DFT results

w-BN [P63mc]; non-SCC DFTB+LJ (tight binding) (remark: doubtful: it includes the strain energy of another functional's geometry); relative energy vs. the P63/mmc polymorph 390.2 meV atom⁻¹